TlInF6 (R-3) (on the lattice of TlGaF6) was studied in DFT-PBEsol, where its single-crystal elastic constant C33 equals 62.64 GPa, its single-crystal elastic constant C44 equals 35.16 GPa, its ν (Hill average) equals 0.347, its aggregate compressional wave velocity VP equals 3.327 km/s, its vt (polycrystal) equals 1.609 km/s and its Debye temperature from elastic wave velocities equals 225.8 K. Ca₄HfPtO₈ (calcium hafnium platinum oxide) (#10) (biaxially strained by -1.5% in the (010) plane) was studied in DFT-PBEsol, where its median optical transition energy equals 7.535 eV, its energy relative to the unstrained structure equals 5.278 meV per atom and its mean in-plane stress σ∥ (positive = tensile) equals -4.194 GPa. ordered Ga₀.₂Al₀.₈N (#87) was studied in mTASK, where its theoretical minimum direct energy gap equals 5.763 eV. Within EAM (force field), intermetallic Au₅Al (#123) (biaxially strained by +1.6% in the (001) plane, cell otherwise fixed) is found to have an energy relative to the unstrained structure of 7.257 meV per atom and a mean in-plane stress σ∥ (positive = tensile) of 4.067 GPa. Within DFT-r2SCAN, HfTa₃C₄ (hafnium tantalum carbide) (#12) is found to have a heat of formation of -0.86 eV per atom. Ge₂In₂S₅ (#164) was studied in DFT (LDA), where its harmonic average of the effective mass of holes over crystal directions equals 0.783 m0. Within DFT-r2SCAN, intermetallic FePt₃Ni₄ (#71) is found to have a heat of formation of -0.18 eV per atom. Within SCAN, PdPt5 (C2/m) is found to have a theoretical band-gap energy of 0.00 eV.